{"compound": "ordered MgGa1.5Al0.5O4", "space_group": "R3m, no. 160", "method": "PBEsol", "conduction-band effective mass [m_0]": 0.29}
{"compound": "TeSeO6", "space_group": "R-3, no. 148", "method": "r²SCAN+D3(BJ)-ATM", "cell volume per atom [Å³/atom]": 10.4}